Simulation summary

- SrPt₃Si₂ (P6/mmm): optB88-vdW (remark: doubtful) DOS within ~0.2 eV of EF 0.552 states/eV per atom
- Ba₄PtP (P2/m), -0.5% biaxial strain in the (010) plane: r²SCAN DOS within ~0.2 eV of EF 0.625 states/eV per atom
- CaLa₂Te₃ (P-3m1): r²SCAN DOS within ~0.2 eV of EF 0.453 states/eV per atom
- Mg2Pt4Zn2B (I4/mmm): GGA-PBEsol DOS within ~0.2 eV of EF 0.285 states/eV per atom